crystal	space group	case	method	remark	γ_surf [J/m2]
CdGa2GeO6(001) slab	C2/c	10.5 Å thin film	GGA-PBEsol	-	0.98
Rh2Sn	Pnma	(001) surface, 8.0 Å film	GGA-PBEsol	-	1.80
Rb2Cd2SSe2	C2/m	(110) surface, 12.2 Å film	LDA	doubtful: it includes the strain energy of another functional's geometry	0.37
Pd2AuCu3(110) slab	P4/mmm	4.3 Å thin film	r²SCAN	-	1.46
Al2GaB3N6(10-10) slab	P31m	4.3 Å thin film	r²SCAN	-	1.56
ordered MnP0.5As0.5(100) slab	Pmn21	9.7 Å thin film	LDA	doubtful: it includes the strain energy of another functional's geometry	2.03
Cs2AgCuBr6(100) slab	I4/mmm	11.1 Å thin film	HSE06	-	0.10
Au2Cu13(001) slab	P-1	11.0 Å thin film	PET-OMAD-S (machine-learned potential)	-	1.72
Zr6PdIn(100) slab	I4/mmm	4.4 Å thin film	HSE06	doubtful: it includes the strain energy of another functional's geometry	1.48
MgCu2SiSe4(100) slab	I-42m	14.2 Å thin film	GGA-PBEsol	-	0.77
MgCd2O3(010) slab	Cc	10.4 Å thin film	HSE06	-	1.03
LaRhPdGa2(100) slab	P4/nmm	4.3 Å thin film	vdW-DF3-opt2	doubtful: it includes the strain energy of another functional's geometry	1.30
Zr3NO	R-3	(0001) surface, 20.8 Å film	WC	doubtful: it includes the strain energy of another functional's geometry	1.78
ZrSnS4	P21	(100) surface, 6.2 Å film	GGA-PBEsol	-	0.30
Y3AsS2(100) slab	Immm	7.9 Å thin film	r2SCAN+rVV10	-	1.44
ordered Ta1.5Nb1.5Pt(10-10) slab	R32	8.4 Å thin film	r²SCAN	-	2.68